Simulation summary

MgO, platinum-on-magnesium substitution, charge -1, spin 1/2, about D4h symmetry, nucleus: Mg with 6 O at 1.89 to 2.14 Å, 4.34 Å from the atom with the most spin, mean of 2 alike by DD-PBE0 on HSE06 geometries (remark: the isotropic part lacks core polarization) => ²⁵Mg Fermi contact term a_iso 0.98 MHz, axial component b of the ²⁵Mg hyperfine tensor (A∥ = A_iso + 2b) 0.01 MHz